interstitial C at the (131) twin boundary in C54 TiSi2, 1.37 solute atoms per nm², with a the shortest axis and c the longest
functional: r2SCAN
remark: not checked against measurements
E_seg (best site, relative to the matching site in bulk TiSi2, negative if bound): -1.28 eV